Simulation summary

Q: What does PBEsol give for Cl6Rb3Y [R-3, rhombohedral]?
A: The shear modulus (Hill average) is 5.18 GPa, the Young's modulus (Hill average) is 13.88 GPa, the elastic constant C11 is 26.52 GPa, the elastic constant C12 is 14.54 GPa and the elastic constant C13 is 9.26 GPa.

Q: What does PET-MAD-S 1.6 (machine-learned potential) give for Cl6NaRbSn2 [R3, rhombohedral]?
A: The shear modulus (Hill average) is 3.14 GPa, the Young's modulus (Hill average) is 8.25 GPa, the elastic constant C11 is 14.86 GPa, the elastic constant C12 is 8.32 GPa, the elastic constant C13 is 5.02 GPa and the elastic constant C33 is 7.10 GPa.

Task: estimate the PET-OMAD-S (machine-learned potential) result for Al6CuRu2 [P-3m1, trigonal].
Answer: shear modulus (Hill average) 42.96 GPa, Young's modulus (Hill average) 113.8 GPa, elastic constant C11 170.7 GPa, elastic constant C12 70.31 GPa, elastic constant C13 83.27 GPa and elastic constant C33 158.5 GPa

Q: What does PET-OMat-S (machine-learned potential) give for Ag3Al2La2Ni [P3m1, trigonal]?
A: The shear modulus (Hill average) is 26.37 GPa, the Young's modulus (Hill average) is 70.29 GPa, the elastic constant C11 is 117.3 GPa, the elastic constant C12 is 60.32 GPa, the elastic constant C13 is 46.75 GPa and the elastic constant C33 is 94.65 GPa.